Computed values

* MnP-type WP (Pnma): AM05 DOS near E_F (about ±0.2 eV) 0.404 states/eV per atom
* trigonal AlIn3NAs3 (P3m1), biaxial ε_∥ = -1.2%, (0001) plane: r2SCANh calculated band gap E_g 0.2 eV